First-principles data

Formula	Case	Method	In-N Wiberg bond order (bond to the leaving group)	net atomic charge of the indium centre from intrinsic atomic orbitals [e]	Intrinsic atomic orbital (IAO) charge of the departing nitrogen [e]	Wiberg index of the developing In···Br bond
third transition state (TS3) in the aqueous Br2 oxidation of the In-N bond of the In(OH)2(H2O)-NH2 cluster model of InN	3 further explicit waters, etchant at 1 mol/L, multistep oxidation; at this point: In-Br forms and In-O breaks	ωB97M-V/SMD//B3LYP-D4	0.25	1.45	-0.68	0.28